Computed values

According to r2SCAN ΔSCF on r2SCAN+rVV10 geometries, a surface Ru atom (bonded to 9 Ru, and to C of the adsorbate; level with the adsorbate-free surface's top heavy atom; one of 3 alike) beside reacted AlHMe2 (split into CH4Al (on Ru) and CH3 (on Ru)) on clean Ru(0001) (coverage 0.99 per nm²) (remark: its lab check passed, but had no case like this; other products may be lower) has a Ru 3d5/2 core-level binding energy relative to EF (calibrated against one experimental peak) of 279.78 eV, a Ru 3d5/2 core-level shift with respect to the substrate line of -0.22 eV, an initial-state term of ΔEB(Ru 3d5/2) relative to the substrate line of -0.15 eV and a Ru 3d5/2 XPS shift due to final-state effects, measured from the substrate's own peak of -0.07 eV.

According to r2SCAN ΔSCF on r2SCAN+rVV10 geometries, a surface Ru atom (bonded to 6 Al and 4 Ru, and to Cl and Al of the adsorbate; 0.1 Å above the adsorbate-free surface's top heavy atom; one of 2 alike) beside intact adsorbed AlCl3 on clean RuAl(110) slab (coverage 1.00 per nm²) (remark: its lab check passed, but had no case like this; its calibration, in a metal, may not carry over; at best metastable, as a reacted form is lower) has a Ru 3d5/2 core-level binding energy relative to EF (calibrated against one experimental peak) of 278.81 eV.